Compound  Space group  Case  Theory  Density of states within about 0.2 eV of the Fermi energy [states/eV per atom]
YGa<sub>3</sub>Te<sub>4</sub>  I422, tetragonal  -  r2SCAN  0.329
Ag6InSn  Pmm2  +1% biaxial strain in the (100) plane  PBEsol  0.305